DFT results

compound  symmetry  case  theory  remark  result  experiment
kyawthuite (bismuth antimonate)  -  neutral Sb-on-Bi antisite (Sb_Bi), pure-element reservoirs, 36-atom supercell  PBE  -  defect formation energy 0.0 eV  -
TaWO₄  Cmmm  N substitutional on O (N_O) (next to 1 Ta and 2 W), 25% N substitution  revTPSS  doubtful: the cell's symmetry or starting geometry may have kept it from a lower structure  D(E) averaged from about 0.4 eV below to about 0.4 eV above EF 0.503 states/eV per atom  -
Bi2BrI5  Cm  sheet, 4 layers  r2SCAN+rVV10  doubtful  electron affinity (EA) 4.3 eV  -
HfSnGeSiO₈  Imm2  -  MACE-MPA-0 (machine-learned potential)  doubtful: the cell and its end members may not have kept one structure  formation energy referenced to the Imm2 phases of Sn₂GeSiO₈ and Hf₂GeSiO₈ 4.143 meV atom⁻¹  -
InGaPAs (112̄0) surface  R3m  4.0 Å thick layer  LDA  -  mean nearest-neighbour distance 2.364 Å; film thickness (nucleus to nucleus) 2.847 Å; minimum nearest-neighbour distance 2.269 Å  -
VTaNbC₃  P3m1  Mo substitutional on vanadium (Mo_V), 1 out of 4  PBEsol  -  D(E) averaged from about 0.4 eV below to about 0.4 eV above EF 0.393 states/eV per atom  -
hafnium monosilicide  P6₃/mmc  -  MS2  doubtful: it includes the strain energy of another functional's geometry  ΔHf -0.3 eV/atom  HfSi (Pnma): formation enthalpy = -34 kcal/mol (298 K, listed as formation energy)
FeCo3  P4/mmm  Pt substituting for Co (next to 12 Co), 1 in 24  PBEsol  -  ΔE_sub 0.0 eV  -
ZrGeTe (100) surface  P4/nmm  3.8 Å thick layer  PBEsol  doubtful: it includes the strain energy of another functional's geometry  surface energy γ 1.0 J/m^2  -
hcp yttrium (112̄0) surface  P6₃/mmc  9.0 Å thick layer  PBEsol  -  mean nearest-neighbour distance 3.414 Å; film thickness (nucleus to nucleus) 7.006 Å; minimum nearest-neighbour distance 3.409 Å  -
WMoGeSi₃  Amm2  -  PBEsol  without LO-TO splitting  highest Γ-point phonon frequency 416 cm^-1  -
Cs₂BrCl  P4/mmm  -  revPBE  doubtful: it includes the strain energy of another functional's geometry  formation energy referenced to the Pm3̄m phases of CsCl and CsBr 6.960 meV atom⁻¹  -
AuCuAl₄ (100) surface  I422  6.2 Å thick layer  PBEsol  -  mean nearest-neighbour distance 2.482 Å; film thickness (nucleus to nucleus) 4.356 Å; minimum nearest-neighbour distance 2.451 Å  -
Zr₂TiSnN₄Cl₄  Fmm2  -  LDA  -  calculated band gap 1.3 eV  -
HfFeGe  P6̄2m  -  r2SCAN  doubtful  spin polarization P close to the Fermi level -63.57 %; highest spin magnetic moment among all atomic sites 2.285 Bohr magnetons  -
GaAlN₂ (112̄0) surface  P3m1  7.9 Å thick layer  PBE0@PBE  -  IP 6.9 eV  -